First-principles data

Q: What does r²SCAN+rVV10 give for a surface O atom (bonded to 4 In; 1.8 Å below the surface's top heavy atom; one of 12 alike) of In$_2$O$_3$(111) (bixbyite, clean surface)?
A: The min. O-In bond distance is 2.15 Å and the O-In bond length (max) is 2.28 Å.